Simulation summary

crystal	case	functional	remark	result
TiBr2 adsorbed on Si-terminated C54-TiSi2(111)	-	rev-vdW-DF2	-	shortest bond from adsorbate Ti to surface Si 2.64 Å; shortest bond from adsorbate Ti to surface Ti 2.76 Å; shortest bond from adsorbate Br to surface Ti 2.87 Å; longest Ti-Br bond length within the adsorbate 2.56 Å
Ti(OiPr)4 adsorbed on bare NiSi(010), in the setting Pnma, whose b is the shortest axis	undissociated, 0.44 molecules/nm²	vdW-DF2	partly dissociated, with a bond stretched by over 18%; the thin slab distorts; the surface is metastable, as it has a lower form	shortest bond from adsorbate Ti to surface Si 2.62 Å
TiCl3 adsorbed on Si-terminated TiSi(210) (axes b < c < a)	-	rev-vdW-DF2	-	shortest bond from adsorbate Ti to surface Si 2.49 Å; shortest bond from adsorbate Ti to surface Ti 3.12 Å; shortest bond from adsorbate Cl to surface Ti 2.47 Å; longest Ti-Cl bond length within the adsorbate 2.35 Å